| Compound | Space group | Case | Method | Calculated VBM–CBM gap [eV] |
|---|---|---|---|---|
| NaBiSe<sub>2</sub> | R-3m | same cell size and shape as AgBiSe<sub>2</sub> | PBEsol | 0.9 |
| thortveitite (scandium disilicate) | - | biaxially strained by -3% in the (001) plane, cell otherwise fixed | PBE | 4.7 |